DFT results

| compound | space group | case | functional | remark | result |
|---|---|---|---|---|---|
| Ni₂Pt₂Fe | #160 | (112̄0) facet, film thickness 9.3 Å | r2SCAN+rVV10 | - | DOS within ~0.2 eV of E_F 0.784 states/eV per atom; spin polarization around the Fermi energy -47.25 %; max. atomic spin moment m_s 3.296 μ_B |
| ordered Ta₀.₁₂₅Nb₀.₈₇₅P | #35 | point defect Ta_Nb⁰ (site 3 of 4), calculated in a cell of 32 atoms | GGA-PBEsol | - | DOS within ~0.4 eV of E_F 0.246 states/eV per atom |
| Ag₂PdF₅ | #15 | (110) facet, film thickness 9.6 Å | SevenNet-l3i5+D3(BJ) (machine-learned potential) | - | surface energy σ 0.42 J/m2 |
| Ca2MnWO6 | P21/c | neutral O vacancy (next to 1 Ca, 1 Mn and 1 W), 40-atom cell, from the pure elements | r²SCAN | not the ground state; doubtful | defect formation enthalpy ΔH_f 5.98 eV |